Computed values

MoSSe bilayer (SeMoS/SMoSe from the bottom) at the half-way registry between AbA BcB and AbA CaC, biaxially strained by +4%, stacking written from the bottom layer up, anion sites capitalized by HSE06-D3(BJ) on r²SCAN+rVV10 geometries (remark: not checked against measurements; sensitive to the layer spacing, which this method didn't relax) => relative stacking energy (AbA BcB set to zero) 29.04 meV per unit cell
amorphous In-Zn oxide (In:Zn = 1:5), interstitial H (charge 0; as H on metal; nearest metals Zn at 1.7 Å, Zn at 1.7 Å, Zn at 2.5 Å, Zn at 2.9 Å and Zn at 3.0 Å) by HSE (remark: not checked against measurements; a learned potential made the glass; the structure isn't a minimum in HSE06) => ΔE vs. mean of neighbouring charge states (positive if this form is never stable, hydride at -1 only) 2.17 eV
amorphous Ga-Zn-O with Ga:Zn = 1:2, Zn atom (bonded to 4 O; to 5 O without the defect; 2.21 Å from the defect) at an O vacancy (charge 0; the missing O was bonded to 1 Ga and 3 Zn; nearest metals Ga at 1.4 Å, Zn at 1.6 Å, Zn at 2.2 Å, Zn at 2.3 Å and Zn at 3.2 Å) by r²SCAN (remark: such values missed their lab check; a learned potential made the glass) => ⁶⁷Zn quadrupole coupling C_Q (eQV_zz/h) -28.6 MHz, electric-field-gradient (EFG) asymmetry η 0.49
gaseous GeMe2(vinyl), name: dimethyl(vinyl)germanium by G0W0@ωB97X-D3(BJ)//ωB97X-D3(BJ) (remark: not checked against measurements) => vertical ionization energy from occupied level 1 (counted from the HOMO, degenerate levels as one) 7.3 eV, vertical ionization energy from occupied level 2 (counted from the HOMO, degenerate levels as one) 10.1 eV, vertical ionization energy from occupied level 3 (counted from the HOMO, degenerate levels as one) 10.5 eV, vertical ionization energy from occupied level 4 (counted from the HOMO, degenerate levels as one) 10.7 eV, vertical ionization energy from occupied level 5 (counted from the HOMO, degenerate levels as one) 10.9 eV, vertical ionization energy from occupied level 6 (counted from the HOMO, degenerate levels as one) 13.6 eV
defect complex of an oxygen vacancy and an added hydrogen atom near the a-Al2O3/a-In3GaZn2O8 heterointerface, z = 5.2 Å into amorphous Al2O3, with z = 0 at interface 1 by r²SCAN (remark: one site in one model; the defect moves or rebonds away from this site; a lower state of another sort isn't counted; a lower structure may be missing; the passivant doesn't stay bonded at the defect; includes a wider rearrangement of the stack; not checked against measurements) => energy of reaction for passivation, atoms referenced to H2 molecules, Fermi energy at midgap of a-In3GaZn2O8 (negative = exothermic) -1.64 eV
a shorted capacitor of wurtzite Al0.75Y0.25N (0001) between N-ended ZrN(111) electrodes, 8 cation planes thick, ordered alloy with zigzag chains of the rarer cation, rock-salt ZrN strained to fit the film, single domain, at the interface that the polarization points away from by r²SCAN+rVV10 (remark: not checked against measurements; an electrode reconstructed; an interface reacted; the film reconstructed here) => areal number density of film N to electrode Zr contacts 10.7 per nm², shortest N(film)–Zr(electrode) distance 2.04 angstrom, mean separation of film N and electrode Zr atoms in contact across the interface 2.10 angstrom, areal number density of film Y to electrode N contacts 8.1 per nm², shortest Y(film)–N(electrode) distance 2.49 angstrom, mean separation of film Y and electrode N atoms in contact across the interface 2.57 angstrom
first transition state in the aqueous cleavage of the Si-O bond of SiF3-OSn(OH)3 (a cluster model of a silicate of Sn) by OH⁻, 3 further explicit waters, etchant at 1 mol/L, associative path; at this point: Si-O forms and H transfer by ωB97M-V/SMD//B3LYP-D4 => Si–O(leaving group) Wiberg bond index 0.84, IAO net charge q(Si) of the central atom 2.00 e, leaving-oxygen IAO charge -1.07 e, Wiberg index for the partially formed Si-O bond 0.39
SiCHCH2* → CH2CH* + Si* on η2-CuAl(001) (Al/Cu-terminated, axis convention b < c < a) by harmonic transition-state theory on r²SCAN+rVV10//rev-vdW-DF2 (remark: the same calculation in rev-vdW-DF2 missed its lab check on barriers) => log10(kf/s⁻¹) at 200 °C 7.0, log10(kf/s⁻¹) at 300 °C 8.1, log10(kf/s⁻¹) at 400 °C 8.9, common logarithm of the rate constant of the back reaction in s⁻¹ per site, at 300 °C and unit coverages 7.8
near-interfacial O_i defect in an a-Al2O3/a-SiO2 stack, host: amorphous Al2O3, depth from interface 1: 2.6 Å, coordination at charge +1: 1 Al + 1 Si, at charge -2: 1 Al + 1 Si by HISS (remark: one site in one model; a metastable level in HSE06; the defect moves or rebonds away from this site; the same calculation in HSE06 missed its lab check) => (+1/0) charge transition level above the a-Al2O3 VBM 1.47 eV
the reaction MoCl4* + SiI3* → MoCl3* + SiClI3* on Si-terminated Mo5Si3(110) by harmonic transition-state theory on rev-vdW-DF2 (remark: this method missed its lab check on barriers; a bond is so stretched that an adsorbate may be little more than its pieces; close to its periodic image, so may depend on the cell's size; the barrier may be far too high, as the path may not begin at the reactant's lowest pose; the path may not begin at the reactant's pose; only an estimate, as no saddle converged; further bonds break past the saddle) => log10 of the forward rate constant in s⁻¹ at 200 °C, per site at unit coverages -10.8, log10 of the forward rate constant in s⁻¹ at 300 °C, per site at unit coverages -6.4, log10 of the forward rate constant in s⁻¹ at 400 °C, per site at unit coverages -3.4
perovskite CaTiO3 with 4 Na for Ca and 4 Nb for Ti in 8 formula units, one quasi-random cell, stress-free by GGA-PBEsol (remark: not checked against measurements; the perovskite cell's tilts and polarity may come from its cation order) => energy with respect to 0.5 CaTiO3 + 0.5 NaNbO3 in their perovskite phases 46.7 meV per formula unit
regular C-C bond with added H in interface model 4 of SiO2 on the polar faces of 4H-SiC, depth 1.1 Å in the 4H-SiC, SiO2 on Si-face (0001), interface 1 by r²SCAN (remark: one site in one model; not checked against measurements) => H trapping energy relative to the H interstitial 7.2 Å into 4H-SiC (positive = bound), EF = EC of 4H-SiC 1.16 eV
C (Fd-3m), pair made of a Ge substitutional and an Al substitutional, energetically preferred configuration in each charge state by HSE (remark: the pair may not be bound) => minimum eigenvalue of the elastic dipole tensor P(q = -1), electron chemical potential at the VBM (positive for a defect that expands the host) 52.8 eV, elastic dipole P_mid (intermediate eigenvalue, positive for outward expansion of the crystal), charge -1, EF = VBM 64.8 eV, highest principal component of the elastic dipole tensor, P_max (charge state -1, Fermi level at the valence band maximum, positive for expansion of the host) 64.8 eV
second transition state in the aqueous cleavage of the Ga-O bond of Ga(OH)2(H2O)-OIn(OH)2(H2O) (a cluster model of an oxide of In, Ga, Zn or Sn, such as IGZO or ITO) by oxalic acid, 3 further explicit waters, etchant at 1 mol/L, a path on which the metal first binds the new group; at this point: Ga-O breaks by B3LYP-D4/C-PCM => d(Ga–O) for the bond to the leaving group 2.883 angstrom, imaginary frequency magnitude 73 cm⁻¹
MoC (P-6m2), Ga dopant on a Mo site, rich limits from the elemental reference phases or the onset of spontaneous vacancy formation, neglecting secondary compound phases by PBEsol on r²SCAN geometries (remark: not checked against measurements) => solution energy of Ga under Mo-rich conditions, relative to bulk Ga 4.21 eV, solution energy of Ga under C-rich conditions, relative to bulk Ga 3.76 eV
In-Ga-Zn oxide (amorphous, 4:1:1 metal atomic ratio), O atom (bonded to 2 In and 1 Ga at 1.85 to 2.19 Å), non-defective cell, melt-quench realization 6 by LAK on r²SCAN geometries (remark: such values missed their lab check; a learned potential made the glass) => ¹⁷O quadrupole coupling C_Q (eQV_zz/h) 3.55 MHz